Computed values

the reaction NH2* → NH* + H* on Al-terminated NiAl(100) | optB88-vdW//rev-vdW-DF2 (remark: not checked against measurements) | reaction energy (each species adsorbed separately) 0.19 eV
zinc blende AlN with In on 16.7% of the cation sites and Y on 16.7% of the cation sites, stress-free, one quasi-random Al32In8Y8N48 cell | DFT (LDA) (remark: not checked against measurements) | lattice constant a 4.574 Å